Relaxed structures from a DFT study of interstitial O near the interface of Hf0.5Zr0.5O2/SiO2 on Si(001)

They can include metastable forms and reference structures, such as a clean host or a free molecule. Learned potentials proposed many of the starting structures, and made any amorphous part.

A periodic cell (H8Hf34O261Si244Zr32, charge -1, net moment 1 μB), relaxed in HSE06:
579
Lattice="10.8885 10.8885 0 -10.8885 10.8885 0 1.0861 -0.355 38.0228" pbc="T T T"
O -2.56 8.108 0.234
O -8.028 13.61 0.175
O 2.862 13.608 0.175
O -2.558 19 0.233
Si -1.419 9.262 0.275
Si -6.854 14.737 0.298
Si 4.037 14.734 0.297
Si -1.418 20.155 0.271
Si 1.601 1.723 0.426
Si 2.012 7.048 0.382
Si -6.77 9.39 0.441
Si 4.115 9.384 0.44
Si 1.601 12.61 0.427
Si 2.017 17.942 0.381
Si -3.678 6.966 0.51
Si -3.675 17.857 0.509
Si -1.704 3.569 0.628
Si -3.377 12.682 0.587
Si 7.512 12.68 0.585
Si -1.703 14.457 0.63
Si 0.251 8.143 1.556
Si -8.052 10.941 1.631
Si 2.836 10.938 1.632
Si 0.253 19.034 1.551
Si 3.03 5.457 1.728
Si -2.401 10.901 1.724
Si 8.489 10.901 1.724
Si -5.211 13.668 1.67
Si 5.678 13.665 1.67
Si 3.032 16.345 1.724
Si -2.571 5.379 1.813
Si -5.245 8.188 1.76
Si 5.643 8.187 1.759
Si -2.569 16.27 1.814
Si 0.107 2.756 1.863
Si 0.109 13.644 1.865
Si -1.094 6.789 3.004
Si -9.352 9.53 3.003
Si 1.535 9.528 3.006
Si -6.61 12.265 2.988
Si 4.279 12.262 2.987
Si -1.091 17.68 3.002
Si 1.564 4.152 3.075
Si -6.541 6.795 3.133
Si 4.347 6.796 3.134
Si -3.847 9.566 3.056
Si 7.042 9.567 3.055
Si 1.567 15.042 3.074
Si -1.099 1.288 3.199
Si -3.958 4.102 3.167
Si -1.099 12.175 3.199
Si -3.958 14.993 3.167
Si -2.534 2.702 4.442
Si 0.218 5.482 4.447
Si -7.971 8.186 4.388
Si -2.476 8.159 4.377
Si 2.917 8.185 4.392
Si -5.253 10.911 4.389
Si 5.637 10.911 4.391
Si -7.955 13.623 4.384
Si -2.534 13.591 4.441
Si 2.935 13.623 4.383
Si 0.221 16.373 4.445
Si -2.475 19.048 4.375
Si -5.24 5.462 4.542
Si -10.625 10.831 4.498
Si 0.262 10.83 4.501
Si -5.241 16.351 4.543
Si -1.151 4.085 5.777
Si 4.256 4.076 5.807
Si -3.826 6.829 5.807
Si 1.574 6.838 5.784
Si -6.598 9.537 5.763
Si -1.146 9.49 5.8
Si 4.292 9.538 5.765
Si -3.901 12.246 5.783
Si 6.988 12.247 5.785
Si -9.278 12.253 5.79
Si 1.612 12.254 5.79
Si -1.15 14.975 5.774
Si 4.259 14.964 5.807
Si -3.824 17.719 5.806
Si 1.576 17.73 5.782
Si -1.143 20.381 5.798
Si 0.218 2.721 7.134
Si 2.915 5.466 7.139
Si -5.223 8.184 7.138
Si 5.668 8.186 7.139
Si -2.521 10.879 7.115
Si 8.372 10.881 7.115
Si -5.248 13.61 7.14
Si 0.219 13.611 7.131
Si 5.644 13.613 7.144
Si 2.917 16.357 7.136
Si -2.492 5.442 7.167
Si 0.212 8.151 7.168
Si -7.933 10.898 7.161
Si 2.958 10.901 7.162
Si -2.49 16.331 7.165
Si 0.214 19.042 7.166
Si -1.167 1.357 8.48
Si -3.883 4.076 8.503
Si 1.566 4.106 8.49
Si -6.587 6.803 8.493
Si -1.141 6.8 8.539
Si 4.301 6.804 8.491
Si -9.312 9.523 8.502
Si -3.858 9.54 8.501
Si 1.577 9.522 8.498
Si 7.038 9.541 8.499
Si -1.167 12.244 8.472
Si -6.57 12.258 8.522
Si 4.321 12.262 8.525
Si -3.885 14.963 8.494
Si 1.566 15.001 8.486
Si -1.137 17.69 8.534
Si 2.957 2.773 9.835
Si 0.172 10.861 9.824
Si 11.062 10.863 9.831
Si -2.538 13.588 9.85
Si 2.958 13.672 9.832
Si -5.235 5.44 9.867
Si 0.214 5.432 9.885
Si 5.654 5.438 9.859
Si -7.931 8.173 9.861
Si -2.522 8.17 9.877
Si 2.959 8.175 9.858
Si 8.376 8.171 9.876
Si -5.193 10.902 9.869
Si 5.707 10.906 9.865
Si 8.354 13.592 9.862
Si 0.216 16.326 9.882
Si 1.566 1.372 11.075
Si 1.565 12.266 11.06
Si -1.196 4.082 11.204
Si -3.896 6.811 11.226
Si 1.59 6.811 11.212
Si 6.999 6.807 11.213
Si -6.527 9.523 11.201
Si 4.372 9.526 11.189
Si -1.201 14.969 11.184
Si 1.59 17.701 11.219
Si 4.322 4.093 11.264
Si -1.183 9.532 11.258
Si 9.711 9.531 11.266
Si -3.859 12.237 11.282
Si 7.031 12.24 11.291
Si 4.32 14.987 11.273
Si 0.182 2.649 12.438
Si -7.919 10.961 12.4
Si 2.988 10.98 12.375
Si 0.169 13.536 12.416
Si -2.543 5.463 12.583
Si 2.971 5.502 12.595
Si -5.203 8.172 12.643
Si 0.22 8.165 12.564
Si 5.697 8.169 12.625
Si -2.543 16.342 12.57
Si 2.967 16.397 12.609
Si 0.225 19.054 12.579
Si -2.56 10.839 12.694
Si 8.336 10.842 12.7
Si -5.206 13.608 12.654
Si 5.678 13.61 12.662
Si 1.54 4.039 13.711
Si -9.218 9.596 13.747
Si 1.685 9.604 13.688
Si 1.525 14.917 13.692
Si -1.151 6.823 13.941
Si -6.605 12.19 13.919
Si -1.107 12.21 13.91
Si 4.275 12.196 13.932
Si 9.793 12.203 13.928
Si -1.153 17.696 13.929
Si 4.271 6.897 14.027
Si -3.866 14.998 14.019
Si 7.016 15.004 14.024
Si -6.636 6.913 14.057
Si -3.877 9.47 14.162
Si 7.01 9.468 14.152
Si 2.634 2.509 15.063
Si 0.052 5.181 15.067
Si 0.564 11.057 15.105
Si 2.604 13.399 15.065
Si 0.05 16.056 15.061
Si 0.567 0.178 15.168
Si -2.157 2.962 15.186
Si 3.278 8.745 15.159
Si -7.608 8.772 15.227
Si -5.788 10.397 15.23
Si 5.089 10.381 15.219
Si -2.161 13.845 15.197
Si 5.866 5.747 15.314
Si -5.032 5.756 15.318
Si -2.64 7.841 15.496
Si 8.25 7.834 15.471
O 1.569 1.391 15.589
O -1.047 4.086 15.649
O 1.556 12.259 15.593
O -1.043 14.961 15.658
O -3.821 6.755 15.75
O 7.066 6.756 15.757
H 0.843 16.674 16.144
H 0.826 5.803 16.161
O 3.078 3.303 16.404
O 3.008 14.256 16.381
O 0.276 10.168 16.451
O -2.717 13.094 16.532
O 8.192 13.082 16.517
O 2.455 8.566 16.591
H -5.512 10.833 16.628
H 5.359 10.796 16.624
O 0.332 21.142 16.571
O 5.155 5.363 16.722
O 5.138 16.285 16.729
O 2.501 19.55 16.694
O -2.008 8.073 17.001
O -1.969 18.972 16.954
Si 1.265 9.308 17.429
Si 1.299 20.259 17.553
Si 2.6 3.375 17.95
Si 2.598 14.288 17.948
O 6.525 14.46 17.902
O 1.088 3.994 18.038
O -0.859 5.917 18.035
Si -3.004 13.596 18.047
Si 7.898 13.612 18.021
O -4.396 14.421 17.972
O -0.828 16.809 17.991
O 1.09 14.904 18.124
Si -5.561 15.525 18.148
Si 5.347 15.537 18.14
Si -1.101 7.505 18.239
O 0.341 8.229 18.185
Si -1.09 18.394 18.206
O 0.341 19.146 18.223
O -1.614 3.465 18.488
O 1.972 10.258 18.509
O 2.661 12.781 18.483
O -1.641 14.371 18.504
O 3.834 4.2 18.626
O -8.226 12.788 18.574
O 3.86 15.076 18.616
Si -0.352 4.496 18.654
O -8.907 10.267 18.709
Si -0.375 15.402 18.675
O -3.363 12.361 18.994
O 7.485 12.404 18.976
O -4.93 5.58 19.31
O 5.916 5.591 19.314
Si 2.048 11.609 19.386
Si -8.815 11.656 19.551
O -1.869 18.607 19.634
O -1.799 7.792 19.698
O 0.548 12.105 19.789
O 0.568 1.262 19.914
O -4.223 10.064 20.015
O 6.673 10.1 19.971
O -0.069 4.725 20.216
Si -3.329 11.403 20.291
Si 7.537 11.451 20.27
O -0.199 15.658 20.252
O -1.735 11.088 20.488
O 9.13 11.162 20.474
O 2.925 11.34 20.695
Si -4.388 5.202 20.797
Si -4.554 16.101 20.839
O -7.947 11.506 20.894
O -2.897 4.627 20.966
Si -0.457 11.901 21.02
Si -0.492 1.039 21.088
O -3.122 15.414 21.083
Si -1.681 18.859 21.236
Si -1.672 8.045 21.307
Hf -4.904 8.769 21.346
Hf 6.004 8.797 21.284
O -4.414 6.665 21.516
O 6.359 6.677 21.538
O 5.584 14.951 21.498
O -5.665 15.085 21.462
O 7.07 12.128 21.647
O 3.819 16.681 21.64
O -0.489 19.803 21.57
O 3.214 5.811 21.72
O -0.555 9.048 21.742
O -3.779 12.096 21.667
O 3.204 13.931 21.686
Zr -1.088 4.506 21.833
O 4.149 8.265 21.843
O -0.87 13.291 21.805
Zr -1.253 15.349 21.828
O -0.824 2.432 21.92
O 7.872 8.563 22.029
O 1.736 18.729 22.042
O -1.503 6.636 22.142
O -6.68 8.176 22.127
O -3.04 8.597 22.089
Si 4.115 15.15 22.137
O -1.571 17.464 22.113
O 2.832 3.188 22.223
Si 3.849 4.421 22.246
O 1.567 7.801 22.176
O 0.346 11.276 22.294
Si 3.023 7.259 22.399
O 11.035 11.162 22.366
Hf 3.056 12.079 22.512
Si 3.009 17.866 22.479
O 5.58 10.169 22.633
O -5.435 10.261 22.613
Hf -7.738 11.958 22.821
O 2.018 16.386 22.768
Zr 0.775 20.092 23.074
O 0.438 4.86 23.189
Zr 0.762 9.335 23.176
O -8.261 10.018 23.333
O 2.674 10.093 23.284
Zr -3.287 6.643 23.393
Zr 7.533 6.71 23.405
O 0.069 15.47 23.39
Hf 6.606 11.74 23.539
O 4.808 12.632 23.533
Hf -4.289 11.761 23.558
O -5.979 12.836 23.593
O 1.653 13.026 23.557
O 1.596 1.843 23.77
O 3.972 15.226 23.83
O -4.51 15.959 23.835
O 3.803 4.652 23.9
O -4.381 5 23.893
Hf -0.376 12.619 23.903
Hf -0.436 1.55 23.981
O -1.997 4.899 23.974
O 8.433 12.868 24.04
O -2.445 12.994 24.008
O 3.339 7.29 24.072
O -4.975 7.571 24.146
O 5.855 7.664 24.134
Zr -6.427 9.145 24.12
O -2.179 15.907 24.062
Hf 1.841 3.854 24.237
Zr 4.422 9.306 24.199
O 3.378 18.029 24.168
Hf 1.855 14.938 24.303
O 0.626 18.718 24.633
O 0.6 7.923 24.724
Zr -0.445 6.094 24.761
O -2.149 7.486 24.84
O 10.629 10.66 24.81
O -0.179 10.819 24.758
Zr -0.556 16.988 24.818
O -4.648 10.179 24.932
O -2.177 18.442 24.858
Hf 5.003 5.98 25.035
O 6.208 10.219 24.987
Hf 5.048 16.759 25.041
O -7.198 11.292 25.139
Zr 7.539 14.509 25.088
Zr -3.431 14.571 25.06
O 0.112 3.088 25.307
O 3.682 11.193 25.272
O 0.167 13.905 25.384
O 1.381 5.536 25.5
O 6.535 12.643 25.488
O -4.302 12.595 25.553
Zr 4.478 13.088 25.647
O 1.28 16.422 25.601
Zr -6.354 13.103 25.778
O 2.704 3.046 25.962
O 2.714 13.971 25.977
O -5.331 14.948 25.976
O 5.599 14.921 26.037
Hf 2.143 7.371 26.084
O -7.192 8.804 26.061
O 3.706 8.784 26.123
Hf 2.162 18.242 26.063
O -4.19 6.3 26.381
O 6.687 6.299 26.369
O -2.224 9.796 26.545
O 3.735 6.071 26.579
O 8.596 9.814 26.622
O 3.739 16.905 26.561
O -1.085 6.043 26.65
O -1.176 16.928 26.679
Hf -2.576 7.611 26.837
Hf -0.321 10.517 26.805
Hf 10.523 10.474 26.835
Zr -4.022 10.673 26.782
O 1.455 0.803 26.941
Hf 8.263 7.639 26.86
Zr -7.863 10.501 26.943
Zr 6.789 10.678 26.852
O 1.252 20.027 26.915
O -2.886 3.776 26.988
O 1.275 9.167 26.962
O 1.497 11.704 27.001
O -2.934 14.667 26.972
O -0.947 1.504 27.136
Zr 3.049 10.495 27.052
Hf 0.925 2.74 27.206
O -0.937 12.389 27.185
Hf 0.943 13.635 27.258
O -6.18 11.808 27.406
O 4.738 11.892 27.413
O 6.515 8.823 27.637
O -4.323 8.852 27.632
Zr -4.388 4.961 27.947
Zr -4.415 15.838 27.943
O 1.863 6.899 28.12
O -0.943 7.943 28.122
O 1.934 17.827 28.124
O -0.941 18.836 28.111
O -3.625 12.062 28.231
O 7.275 12.086 28.232
O -0.491 3.952 28.271
O -0.518 14.86 28.285
O 2.235 3.784 28.401
O 2.245 14.701 28.43
Hf -2.032 13.444 28.455
Hf 8.885 13.431 28.472
O -5.99 14.569 28.511
Zr 3.325 5.5 28.557
O -2.857 6.195 28.602
O 4.901 14.65 28.592
Zr 3.369 16.408 28.583
O -2.91 17.102 28.628
Hf -0.924 5.895 28.808
Hf -0.975 16.79 28.837
O 5.174 6.425 28.921
O -5.68 6.471 28.902
O -8.122 9.731 28.938
O -0.277 10.367 28.92
O 10.614 10.353 28.94
O 2.744 9.7 29.036
Zr 0.821 19.427 29.043
Zr 0.789 8.553 29.068
Zr 5.591 12.849 29.229
Zr -5.293 12.791 29.26
O 0.901 1.89 29.458
Hf 5.777 8.334 29.474
Hf -5.103 8.384 29.457
O 0.911 12.796 29.475
O -3.615 14.385 29.489
O 7.294 14.38 29.487
O -5.494 10.494 29.715
O 5.397 10.452 29.653
O -7.161 12.409 29.972
O 3.747 12.412 29.977
O 0.162 6.954 30.21
O 0.167 17.851 30.196
Hf 2.351 2.979 30.285
O -1.658 12.79 30.346
Hf 2.365 13.879 30.298
O 9.241 12.773 30.359
O 2.887 5.113 30.455
O -3.511 8.236 30.475
O 7.384 8.23 30.474
O 2.91 16.018 30.476
Hf -7.298 10.378 30.584
Hf 3.647 10.387 30.616
Zr -0.022 11.401 30.653
Zr 10.878 11.392 30.658
O -1.348 4.66 30.842
O -1.353 15.573 30.849
O -6.466 8.503 30.978
O 4.46 8.504 31.018
O 0.818 9.382 30.989
O 0.918 20.267 30.965
O -5.051 13.41 31.336
O 5.844 13.411 31.336
Zr 7.908 14.149 31.487
Zr -2.982 14.154 31.482
O 1.968 0.869 31.691
O 1.056 3.697 31.745
O 1.967 11.75 31.688
O 1.059 14.605 31.744
Si -3.18 8.441 32.036
Si 7.721 8.44 32.034
Si -0.31 4.505 32.055
Si -0.308 15.411 32.057
O 3.502 3.398 32.155
O -3.805 4.963 32.188
Hf 0.254 7.872 32.227
O 3.501 14.28 32.167
O -3.807 15.851 32.186
Hf 0.283 18.775 32.217
O 2.4 7.232 32.347
O -1.73 7.871 32.314
O -1.704 18.783 32.292
O -3.42 9.989 32.409
O 7.467 9.987 32.406
O -1.012 11.048 32.383
O 9.884 11.016 32.38
O 2.404 18.125 32.351
Zr 2.505 5.2 32.548
Si -6.062 13.508 32.607
Si 4.83 13.499 32.604
Zr 2.515 16.095 32.555
O 0.34 5.822 32.709
O -3.089 12.634 32.738
O 7.813 12.624 32.738
O 0.343 16.73 32.709
O -7.661 9.863 32.784
O 3.218 9.855 32.79
O -4.381 7.63 32.866
O 6.535 7.625 32.876
Hf -6.815 7.981 33.031
Hf 4.061 7.971 33.049
Si -2.482 11.174 33.021
Si 8.414 11.162 33.02
O -6.626 12.035 33.007
O 4.263 12.018 32.982
O 4.755 5.987 33.065
Si -8.13 11.383 33.079
Si 2.749 11.377 33.076
O 4.747 16.869 33.056
O -1.096 3.603 33.186
Si -4.499 5.977 33.198
Si 6.399 5.978 33.203
O -1.091 14.502 33.185
O -5.463 14.225 33.947
O 5.432 14.208 33.946
O 0.301 8.721 34.03
O 0.312 19.616 34.023
O 1.933 0.798 34.401
O 1.933 11.685 34.402
O 2.443 5.245 34.511
O 2.447 16.136 34.517
O -3.691 5.869 34.613
O -2.632 10.982 34.644
O 8.265 10.973 34.644
O -3.678 16.747 34.615
Si -0.889 3.45 34.835
Si -0.883 14.342 34.834
O 3.419 7.658 34.92
O 3.437 18.55 34.905
O 0.633 2.894 35.197
O 0.638 13.782 35.195
O 3.49 2.548 35.445
O -1.252 4.916 35.399
O -1.618 7.471 35.362
O -2.072 13.409 35.365
O 3.495 13.427 35.442
O 8.813 13.403 35.369
O -1.237 15.807 35.404
O -1.607 18.36 35.354
Si 1.965 1.956 35.54
Si 2.455 6.493 35.534
Si -0.126 8.15 35.461
Si 1.967 12.843 35.541
Si -5.775 13.701 35.47
Si 5.118 13.689 35.469
Si 2.469 17.393 35.53
Si -0.117 19.045 35.454
Si -2.395 6.07 35.578
O -4.676 12.49 35.621
O 6.213 12.475 35.621
Si -2.383 16.959 35.578
Si 7.824 12.146 35.657
Si -3.067 12.157 35.657
O 0.948 7.006 35.843
O 0.965 17.911 35.842
O -0.08 9.23 36.708
O -5.453 14.699 36.723
O 5.442 14.689 36.721
O -0.081 20.124 36.703
O 1.885 1.256 37.002
O 2.884 5.917 36.996
O 1.885 12.144 37.003
O 2.898 16.815 36.992
O -3.017 6.006 37.078
O -3.009 16.899 37.077
O -2.734 11.697 37.161
O 8.156 11.688 37.162
H -0.137 3.643 37.324
H -5.036 9.607 37.255
H 5.848 9.601 37.252
H -0.135 14.528 37.325
O -6.771 7.908 37.998
O 4.115 7.9 37.997
